HSE06+SOC predicts that silver diphosphide in P21/c has a thermopower of the undoped material at 600 K assuming DOS-proportional scattering of 321 uV/K and a thermopower of the undoped material at 900 K assuming DOS-proportional scattering of 274 uV/K.
r²SCAN+rVV10 gives hexagonal ZnIn2S4 in P-3m1 a centroid of the Zn-projected phonon DOS of 140 1/cm, a centroid of the In-projected phonon DOS of 119 1/cm and a centroid of the S-projected phonon DOS of 243 1/cm.